{"compound": "the aqueous cleavage of the Si-N bond of SiF3-NHSiH3 (a cluster model of silicon nitride) by NH2O⁻", "system": "3 further explicit waters, etchant at 1 mol/L, associative path", "method": "ωB97M-V/SMD//B3LYP-D4", "remark": "this method missed its lab check", "Gibbs energy of the third intermediate relative to the separated reactants (adduct, 25 °C) [kJ/mol]": -35.2, "Gibbs energy of the fourth intermediate relative to the separated reactants (adduct, 25 °C) [kJ/mol]": -51.3, "Gibbs energy of the fifth intermediate relative to the separated reactants (adduct, 25 °C) [kJ/mol]": -85.6, "Gibbs energy of the product complex relative to the separated reactants (25 °C) [kJ/mol]": -90.2}
{"compound": "monoclinic gallium oxide", "system": "substitutional aluminum on the gallium site, in its lowest form at each charge", "method": "DD-r2SCAN", "remark": "not checked against measurements", "relaxation volume (charge 0) [Å³]": -3.2, "slope of the formation energy with tensile biaxial strain in the (001) plane (charge 0) [meV/%]": 58, "slope of the formation energy with tensile strain under uniaxial stress along [100] (charge 0) [meV/%]": 12}
{"compound": "As on Ga's site near the interface of Al2O3 on As-terminated In0.5Ga0.5As(001)", "system": "2.2 Å into the In0.5Ga0.5As from interface 2, the lower As-terminated (001) face of In0.5Ga0.5As against Al2O3, at a site bonded to 4 As, Fermi level at the VBM of In0.5Ga0.5As, against grey As and α-Ga", "method": "r2SCAN", "remark": "one site in one model; includes a wider rearrangement of the stack; not checked against measurements", "formation energy (charge +2) [eV]": 1.31}
{"compound": "Cl adsorbed on clean Ru(0001), coverage 5.3 nm⁻²", "system": "reaction Cl(g) → Cl(surface), 0.76 nm² cell", "method": "RPBE//r2SCAN+rVV10", "remark": "r2SCAN+rVV10 missed its lab check", "mean reaction energy (from zero up to this coverage) [eV]": -3.34}
{"compound": "free-standing (100) slab of monoclinic (P21/c) HfO2 with 7 cation layers", "system": "bare", "method": "r2SCAN+rVV10", "remark": "not checked against measurements", "mean bond length of O bound to 2 cations (at the face with the lower vacuum level) [Å]": 2.03, "mean Bader charge of O bound to 2 cations (at the face with the lower vacuum level) [e]": -1.27, "mean bond length of O bound to 3 cations (at the face with the lower vacuum level) [Å]": 2.07, "mean Bader charge of O bound to 3 cations (at the face with the lower vacuum level) [e]": -1.29}
{"compound": "excess hydrogen atom in a-Pd78Cu6Si16", "system": "in one cell, at the highest saddle of the easiest endless path, with nearby atoms Pd 1.66, Pd 1.72, Pd 1.74 Å away, without zero-point energy", "method": "RPBE on rescaled r2SCAN geometries", "remark": "the same calculation in r2SCAN missed its lab check on diffusion barriers; for H in metallic glasses such barriers are mostly above the measured ones; a learned potential made the glass", "activation energy of permeation (per atom, from H2 gas) [eV]": 0.22, "activation energy of diffusion [eV]": 0.31}
{"compound": "beta-silicon nitride", "space_group": "#176", "system": "oxygen interstitial adjacent to substitutional germanium on the silicon site, charge -1, spin 1/2, about C1 symmetry, nucleus: N with 3 Si at 1.73 to 1.75 Å, 4.88 Å from the atom with the most spin", "method": "HSE06", "remark": "this charge is never the stable one", "principal ¹⁴N hyperfine value (smallest in size) [MHz]": 0.66, "principal ¹⁴N hyperfine value (middle in size) [MHz]": 0.68, "principal ¹⁴N hyperfine value (largest in size) [MHz]": 2.04, "core-polarization part of the isotropic ¹⁴N hyperfine coupling [MHz]": -0.36}
{"compound": "the gas-phase dissociation BMe(NH3) → B(NH3) + CH3", "method": "r2SCAN-D4//ωB97X-D3(BJ)", "remark": "not checked against measurements", "bond dissociation energy at 0 K [eV]": 3.47}
{"compound": "potarite (PdHg)", "method": "RPBE + Boltzmann transport with electron-phonon scattering", "remark": "the same calculation in r2SCAN missed its lab check on Hall coefficients for a constant mean free path", "ordinary weak-field Hall coefficient at 295 K (negative if electron-like) (field along a) [×10⁻¹⁰ m³/C]": -0.957, "ordinary weak-field Hall coefficient at 295 K (negative if electron-like) (field along c) [×10⁻¹⁰ m³/C]": 0.524, "ordinary weak-field Hall coefficient at 295 K (negative if electron-like) (averaged over directions) [×10⁻¹⁰ m³/C]": -0.463, "phonon-limited Hall mobility at 295 K (from the means over directions) [cm²/(V s)]": 9.1}
{"compound": "a-InGaZnO4", "system": "Ga atom (bonded to 5 O; 2.41 Å from the defect) at interstitial H (charge +1; as a hydroxyl; nearest metals Ga at 2.4 Å, In at 2.5 Å, In at 2.7 Å, In at 2.9 Å and In at 3.0 Å)", "method": "HSE06 on r2SCAN geometries", "remark": "such values missed their lab check; a learned potential made the glass", "quadrupole coupling C_Q of ⁷¹Ga [MHz]": 15.6}
{"compound": "SiCl2I* dissociation to SiClI* + Cl* on the NiSi(111) surface exposing both Ni and Si", "method": "harmonic transition-state theory on optB88-vdW//rev-vdW-DF2", "remark": "the same calculation in rev-vdW-DF2 missed its lab check on barriers; the surface itself rearranges; a bond is so stretched that an adsorbate may be little more than its pieces", "log10 of the backward rate constant in s⁻¹ (300 °C, per site at unit coverages)": 5.5}
{"compound": "cyclo[CH(SiCl3)CHCHCHCH] adsorbed on Si-terminated MnP-type RhSi(011) (axes b < a < c)", "method": "rev-vdW-DF2", "remark": "this method missed its lab check", "adsorption energy (negative if bound) [eV]": -1.74, "formation energy (against HCl(g), SiH4(g), CH4(g) and H2(g)) [eV]": 1.70}
{"compound": "added Li atom in a-ZrSiO4", "system": "charge +1, mean over cells", "method": "PBEsol on r2SCAN geometries", "remark": "not checked against measurements; a learned potential made the glass", "barrier to migrate 10 Å from its lowest site [eV]": 0.97}
{"compound": "alpha-Al2O3", "space_group": "R-3c", "system": "N on O's site, charge -1, no free-carrier scattering, 1e20 defects/cm³", "method": "HSE06 (partly with r2SCAN force constants) + T-matrix and Boltzmann transport", "remark": "the same calculation in r2SCAN missed its lab check on dopants that give free carriers; the defect's scattering is probably a little low", "mean phonon-defect scattering rate (2 THz) [ns⁻¹]": 0.025, "mean phonon-defect scattering rate (3 THz) [ns⁻¹]": 0.14, "mean phonon-defect scattering rate (4 THz) [ns⁻¹]": 0.55, "mean phonon-defect scattering rate (6 THz) [ns⁻¹]": 6.2, "mean phonon-defect scattering rate (8 THz) [ns⁻¹]": 28, "mean phonon-defect scattering rate (12 THz) [ns⁻¹]": 73}
{"compound": "SiO adsorbed on the Al/Rh-terminated RhAl(110) surface", "method": "rev-vdW-DF2", "remark": "this method missed its lab check", "adsorption energy (negative if bound) [eV]": -2.79, "formation energy (against H2O(g), SiH4(g) and H2(g)) [eV]": -1.48}
{"compound": "the gas-phase oxidative addition RhH(CO)3 + SiH2Cl2 → RhH2(SiHCl2)(CO)3", "method": "collision-limit rate theory on ωB97M-V//ωB97X-D3(BJ)", "remark": "this method missed its lab check on rates; no saddle was found, and the real rate may be far lower; may be far slower at low pressure", "log10 of an upper bound on the rate constant in cm³ molecule⁻¹ s⁻¹ (100 °C, high-pressure limit)": -9.6, "log10 of an upper bound on the rate constant in cm³ molecule⁻¹ s⁻¹ (200 °C, high-pressure limit)": -9.5, "log10 of an upper bound on the rate constant in cm³ molecule⁻¹ s⁻¹ (300 °C, high-pressure limit)": -9.5, "log10 of an upper bound on the rate constant in cm³ molecule⁻¹ s⁻¹ (400 °C, high-pressure limit)": -9.6}
{"compound": "wurtzite-type GaN with lutetium substituted on 16.7% of the cation sites", "system": "(0001) film at 0% biaxial strain, one quasi-random Ga40Lu8N48 cell", "method": "r2SCAN+rVV10", "remark": "not checked against measurements", "lattice constant a [Å]": 3.265, "lattice constant c [Å]": 5.229}
{"compound": "bare Ru(0001) compared with AlN(0001) (0.75 ML NH2 and 0.25 ML NH3 on the top-layer Al sites)", "system": "initial uptake of tricarbonyl(2,3-dimethylbutadiene)ruthenium with no inhibitor, precursor at 10 Pa", "method": "transition-state theory on rev-vdW-DF2//r2SCAN+rVV10 (no better than guessing on published processes)", "remark": "this method missed its lab check on sticking probabilities; first steps on ideal surfaces, not a film's selectivity; this approach missed its lab check on selectivity; uptake on AlN may be too low; uptake on Ru(0001) may be too high", "log10 of the uptake rate on Ru(0001) over that on AlN (150 °C)": 20.1, "log10 of the uptake rate on Ru(0001) over that on AlN (250 °C)": 17.0, "log10 of the uptake rate on Ru(0001) over that on AlN (350 °C)": 14.8}
{"compound": "EtSH adsorbed on Si0.5Ge0.5(100), with OH on each dimer's Si and H on its Ge, on alternate sides of the row", "system": "coverage 0.82 per nm², intact", "method": "RPBE-D3//r2SCAN+rVV10", "remark": "not checked against measurements; one random arrangement of the alloy", "adsorption energy (negative if bound) [eV]": -0.53}
{"compound": "gaseous In(OiPr)", "method": "PBE0-D3(BJ)", "dipole moment [D]": 1.33, "HOMO energy [eV]": -6.61, "calculated HOMO-LUMO gap [eV]": 5.27, "zero-point energy [kJ/mol]": 253.7, "standard entropy at 298 K [J/(mol K)]": 360, "harmonic wavenumber of the strongest infrared band [cm-1]": 1198}
{"compound": "wurtzite zinc oxide", "space_group": "#186", "system": "substitutional palladium on the zinc site, net spin 3 μB at charge +1 and 2 μB at charge 0", "method": "r2SCAN + one-dimensional multiphonon theory with HSE06 coupling", "remark": "from an extrapolated curve; other routes probably dominate; such values missed their lab check badly, and real capture can be far faster", "direct multiphonon capture cross-section at 300 K (electron capture at charge +1) [cm²]": 1.9e-16}
{"compound": "polar orthorhombic (Pca21) HfO2 with La on 3.12% of the cation sites and Ta on 3.12% of the cation sites", "system": "stress-free, one quasi-random Hf30LaTaO64 cell, uniform polarization reversal with the polar and spacer layers swapping roles", "method": "PBEsol", "remark": "not checked against measurements", "energy of the reversed state relative to the start, with the dopants left in place [meV per formula unit]": 0.2, "spontaneous polarization (half the charge switched along c) [μC/cm²]": 53.4}
{"compound": "clean C54-TiSi2(001)", "system": "Si atom (bonded to 2 H and 2 N, and to Si of the surface) of intact adsorbed SiH2(NEt2)2, coverage 0.64 per nm²", "method": "PBEsol ΔSCF on r2SCAN+rVV10 geometries", "remark": "not checked against measurements; the thin slab distorts; the surface is metastable, as it has a lower form; partly dissociated, with a bond stretched by over 18%", "core-level Si 2p3/2 binding-energy shift (relative to Si bonded to 2 H and 2 N in gaseous SiH2(NEt2)2, after adding the adsorbate-free surface's work function) [eV]": -2.12}
{"compound": "wurtzite GaN with 8.33% Zn and 8.33% Zr on the cation sublattice", "system": "stress-free, one quasi-random Ga40Zn4Zr4N48 cell, lowest unconstrained path found for polarization reversal in 48 formula units", "method": "r2SCAN+rVV10", "remark": "not checked against measurements", "switching barrier [meV per formula unit]": 107.1}
{"compound": "B2 ScRh", "space_group": "#221", "system": "r2SCAN structure", "method": "r2SCAN + SOC + Boltzmann transport with a constant mean free path", "remark": "the same calculation in r2SCAN missed its lab check", "ordinary weak-field Hall coefficient at 295 K (negative if electron-like) [×10⁻¹⁰ m³/C]": 1.61}
{"compound": "amorphous Sc2O3", "method": "r2SCAN+rVV10", "remark": "a learned potential made the glass", "density [g/cm³]": 3.88}
{"compound": "first transition state in the aqueous cleavage of the Si-O bond of Si(NHSiH3)2(OH)-OSiH3 (a cluster model of silicon oxynitride) by acid hydrolysis with H3O⁺", "system": "3 further explicit waters, etchant at 1 mol/L, associative path; at this point: Si-O forms", "method": "ωB97M-V/SMD//B3LYP-D4", "Si-O Wiberg bond order (bond to the leaving group)": 0.65, "intrinsic atomic orbital charge on the central Si [e]": 1.83, "intrinsic atomic orbital charge on the leaving O [e]": -1.01, "Si-O Wiberg bond order (forming bond)": 0.21}
{"compound": "B impurity at the bcc Mo Σ9 (114)[1-10] symmetric tilt GB", "system": "interstitial, 4.75 solute atoms per nm²", "method": "r2SCAN + Landauer transport", "remark": "this method missed its lab check on pure metals' clean boundaries", "specific resistance added to the clean boundary's [fΩ m²]": 0.171, "specific resistance [fΩ m²]": 1.06, "mean electron reflection probability [%]": 56.6, "Landauer conductance per area [×10¹⁵ S/m²]": 0.5333}
{"compound": "P21/c-phase Hf0.5Zr0.5O2 doped with silicon (6.25% of cations) and containing uncompensated oxygen vacancies (3.12% of oxygen sites)", "system": "stress-free, one quasi-random Hf15Zr15Si2O62 cell", "method": "r2SCAN+rVV10", "mean Born effective charge of Si [e]": 3.24, "mean Born effective charge of Hf [e]": 5.21, "mean Born effective charge of Zr [e]": 5.17, "mean Born effective charge of O [e]": -2.62}
{"compound": "porous organosilicate glass (SiCOH) with two methyl groups to three Si (modelled as Si27C18O45H54)", "system": "one HF molecule, at one cell's bottleneck, centred 2.26 Å from the nearest atom of the undisturbed glass, closest contact H to H 2.10 Å", "method": "r2SCAN on r2SCAN+rVV10 geometries", "remark": "not checked against measurements; the glass is a bond-switching model; one of the path's saddles is unconfirmed, so the barrier may be too low; a lower path may be missing", "barrier to permeation (highest point of the easiest path through the glass, relative to the free gas) [eV]": -0.19, "barrier to diffusion (highest point of the easiest path through the glass, relative to the lowest site) [eV]": 0.25}
{"compound": "Ni(CO)2 on Si-terminated NiSi2(111)", "method": "optB88-vdW//rev-vdW-DF2", "remark": "the same calculation in rev-vdW-DF2 missed its lab check", "formation energy (against Ni(s), CH4(g), H2O(g) and H2(g)) [eV]": 2.75}
{"compound": "gas-phase reaction VCl3(OH) → VCl3 + OH", "method": "a collision-limit estimate on ωB97M-V//PBE0-D3(BJ)", "remark": "not checked against measurements; unsure, as CCSD(T) disagrees", "log10 of an upper bound on the high-pressure rate constant in s⁻¹ (200 °C)": -19.1, "log10 of an upper bound on the high-pressure rate constant in s⁻¹ (300 °C)": -12.7, "log10 of an upper bound on the high-pressure rate constant in s⁻¹ (400 °C)": -8.3}